- CoMo2Ru3 in P-6m2, #187, same cell size and shape as WMo2Ru3: DFT-r2SCAN density of states within about 0.2 eV of the Fermi level 0.950 states/eV per atom, spin polarisation near the Fermi level -17.54 %, largest spin moment on one atom 2.017 μB
- MnFe2Si3 in Cmmm, #65: DFT-PBEsol density of states within about 0.2 eV of the Fermi level 0.595 states/eV per atom, spin polarisation near the Fermi level -48.00 %, shear modulus (Hill average) 108.6 GPa, Young's modulus (Hill average) 273.5 GPa, largest spin moment on one atom 1.518 μB, Poisson's ratio (Hill average) 0.259
- Pd3Ni2AgIn2 in R3m: optPBE-vdW density of states within about 0.2 eV of the Fermi level 0.568 states/eV per atom
- HfZr2Ag in P4/mmm, -1% biaxial strain in the (110) plane: DFT-r2SCAN density of states within about 0.2 eV of the Fermi level 0.784 states/eV per atom, mean Fermi velocity 2.920 10⁵ m/s, energy relative to the unstrained cell 1.876 meV/atom, mean in-plane stress, positive in tension -1.450 GPa
- Sn7C in Pm, #6: optB88-vdW density of states within about 0.2 eV of the Fermi level 0.227 states/eV per atom
- Mn5Ir4 in I4/mmm, at 12 GPa: DFT-PBEsol (remark: not the ground state) density of states within about 0.2 eV of the Fermi level 1.216 states/eV per atom, spin polarisation near the Fermi level 4.22 %, largest spin moment on one atom 1.750 μB
- Lu4NO3 in Pm-3m, #221: vdW-DF-C09 density of states within about 0.2 eV of the Fermi level 0.298 states/eV per atom, shear modulus (Hill average) 105.3 GPa, Young's modulus (Hill average) 262.1 GPa, elastic constant C11 390.8 GPa, elastic constant C12 61.69 GPa, elastic constant C44 77.43 GPa
- TiNbCo2Si4 in P-4m2: SCAN+rVV10 (remark: doubtful: the average over energy may be far from the value at the Fermi level itself, and can even change the other way) density of states within about 0.2 eV of the Fermi level 0.665 states/eV per atom
- LuFeSi in Cmcm, #63: DFT-HSE06 (remark: doubtful: it relaxed to a cell whose proportions differ from the given one's by over 8%) density of states within about 0.2 eV of the Fermi level 0.452 states/eV per atom, spin polarisation near the Fermi level -21.54 %, largest spin moment on one atom 2.922 μB, energy relative to the Pnma structure -324.2 meV/atom
- Sc2S in P63mc: LAK density of states within about 0.2 eV of the Fermi level 0.914 states/eV per atom
- Sr2Os4GeP3 in Amm2, #38: r²SCAN+rVV10 density of states within about 0.2 eV of the Fermi level 0.378 states/eV per atom
- Ni2CuSn in P4/mmm, #123: LDA (VWN) density of states within about 0.2 eV of the Fermi level 0.553 states/eV per atom, mean Fermi velocity 4.666 10⁵ m/s
- FePd in R-3m: vdW-DF-cx density of states within about 0.2 eV of the Fermi level 0.864 states/eV per atom, mean Fermi velocity 3.788 10⁵ m/s, spin polarisation near the Fermi level -68.17 %, largest spin moment on one atom 2.824 μB, energy relative to the CsCl type structure -65.19 meV/atom; vs measured: FePd (CuAu type, P4/mmm): ordered moment 2.9 μB (for Fe, ordered state)
- ScLaRu2O6 in C2/m, #12: DFT-PBEsol density of states within about 0.2 eV of the Fermi level 0.485 states/eV per atom
- Sr2SnSb2 in Immm, #71, same cell size and shape as Sr2SnBi2: DFT-PBEsol density of states within about 0.2 eV of the Fermi level 0.414 states/eV per atom
- Zn2EuSb2 in P-3m1, #164: rMS-RPBEl density of states within about 0.2 eV of the Fermi level 0.710 states/eV per atom, spin polarisation near the Fermi level 91.60 %, largest spin moment on one atom 6.610 μB
- Ba2C2Br in C2/c, on the lattice of Ba2C2I: DFT-HSE06 density of states within about 0.2 eV of the Fermi level 0.410 states/eV per atom
- Pd4Cd3Al in I4/mmm, #139: BLYP density of states within about 0.2 eV of the Fermi level 0.383 states/eV per atom
- Sc4GeTe3 in Pm-3m, #221: WC density of states within about 0.2 eV of the Fermi level 0.452 states/eV per atom
- FeCoPd6 in P4/mmm: HSE03 density of states within about 0.2 eV of the Fermi level 0.493 states/eV per atom, spin polarisation near the Fermi level -55.63 %, largest spin moment on one atom 3.799 μB
- Zr3AlC in Pm-3m, #221, +0.5% (001) biaxial strain: DFT-PBEsol density of states within about 0.2 eV of the Fermi level 0.446 states/eV per atom, energy relative to the unstrained cell 0.754 meV/atom, mean in-plane stress, positive in tension 1.637 GPa
- TaW2Ti4Mo2 in C2/m, #12: N12 density of states within about 0.2 eV of the Fermi level 1.285 states/eV per atom
- TaMoN2 in Pmm2, #25: DFT-HSE06 density of states within about 0.2 eV of the Fermi level 0.286 states/eV per atom, mean Fermi velocity 5.903 10⁵ m/s
- ZrMoCN in R3m, #160, at a pressure of 6 GPa: rSCAN density of states within about 0.2 eV of the Fermi level 0.356 states/eV per atom, mean Fermi velocity 5.167 10⁵ m/s
- HfMnIrRh in F-43m, #216: DFT-PBEsol density of states within about 0.2 eV of the Fermi level 0.333 states/eV per atom, mean Fermi velocity 3.879 10⁵ m/s, spin polarisation near the Fermi level -42.64 %, shear modulus (Hill average) 69.02 GPa, Young's modulus (Hill average) 186.8 GPa, elastic constant C11 256.4 GPa
- Sc4Bi3S in Cmmm: DFT-PBEsol density of states within about 0.2 eV of the Fermi level 0.449 states/eV per atom, shear modulus (Hill average) 37.88 GPa, Young's modulus (Hill average) 96.56 GPa, Poisson's ratio (Hill average) 0.275, longitudinal speed of sound in a polycrystal 4.085 km/s, transverse speed of sound in a polycrystal 2.277 km/s
- Ti4CoCu3 in Pmm2, #25, same cell size and shape as Sc4CoCu3: BLYP density of states within about 0.2 eV of the Fermi level 1.392 states/eV per atom
- La3AuN3 in P4/mmm, #123, uniaxial [100] strain of +2.25%: HSE03+SOC density of states within about 0.2 eV of the Fermi level 0.233 states/eV per atom, energy relative to the unstrained cell 4.632 meV/atom, uniaxial stress, positive in tension 3.618 GPa
- LaPtSnSi in Cmcm, #63, same cell size and shape as LaPtGeSi: BEEF-vdW density of states within about 0.2 eV of the Fermi level 0.373 states/eV per atom
- Ge2Ga2Te5 in P-3m1, -0.5% biaxial strain in the (0001) plane: r²SCAN+rVV10 density of states within about 0.2 eV of the Fermi level 0.345 states/eV per atom, mean in-plane stress, positive in tension -0.455 GPa
- AuIn in P2_1/m, #11: DFT (LDA) density of states within about 0.2 eV of the Fermi level 0.320 states/eV per atom
- CoAuSn2 in P-3m1: DFT-r2SCAN density of states within about 0.2 eV of the Fermi level 0.521 states/eV per atom, mean Fermi velocity 6.754 10⁵ m/s